Computed values

Lu substituting for La in La2Pt3GaSi4 (C222) (1 in 6) was studied in WC, where its near-Fermi-level density of states (DOS, window half-width ≈ 0.4 eV) equals 0.327 states/eV per atom.
Within DFT-HSE06, the SnSiGe2 (10-10) surface (P-3m1) (slab thickness 14.3 Å, H-passivated) is found to have a theoretical lowest direct bandgap of 0.736 eV.
CuKFCl2 (I4/mcm) was studied in DFT-PBEsol, where its near-Fermi-level density of states (DOS, window half-width ≈ 0.4 eV) equals 0.251 states/eV per atom.
Within DFT-PBEsol, Ga2BaSi2 (Cmcm) is found to have a near-Fermi-level density of states (DOS, window half-width ≈ 0.4 eV) of 0.198 states/eV per atom.